DFT results

* NaWBr6 (C2/c, No. 15): r2SCAN+U+rVV10 shifted to the HSE06 gap long-wavelength limit of the optical refractive index n∞ 2.41, high-frequency dielectric constant ε∞ 5.83, refractive index at a wavelength of 589 nm 2.07, Δn (long-wavelength limit) 0.262, optical anisotropy Δn (589 nm) 0.386, direct-transition absorption onset at α = 1 × 10⁴ cm⁻¹ 1.44 eV
* RbKPoSe4 (Cm, No. 8): r2SCAN+rVV10 shifted to the HSE06 gap long-wavelength limit of the optical refractive index n∞ 2.72, high-frequency dielectric constant ε∞ 7.41, refractive index at a wavelength of 589 nm 3.33, Δn (long-wavelength limit) 0.386, optical anisotropy Δn (589 nm) 0.287, direct-transition absorption onset at α = 1 × 10⁴ cm⁻¹ 1.83 eV
* CaZnGe2N4 (I-4, No. 82): r2SCAN shifted to the HSE06 gap long-wavelength limit of the optical refractive index n∞ 2.27, high-frequency dielectric constant ε∞ 5.15, refractive index at a wavelength of 589 nm 2.35, Δn (long-wavelength limit) 0.046, optical anisotropy Δn (589 nm) 0.040, Abbe coefficient 20
* Tl2Y2PaS6 (C2/m, No. 12): r2SCAN+rVV10 shifted to the HSE06 gap long-wavelength limit of the optical refractive index n∞ 2.34, high-frequency dielectric constant ε∞ 5.45, refractive index at a wavelength of 589 nm 2.72, Δn (long-wavelength limit) 0.061, optical anisotropy Δn (589 nm) 0.391, direct-transition absorption onset at α = 1 × 10⁴ cm⁻¹ 2.09 eV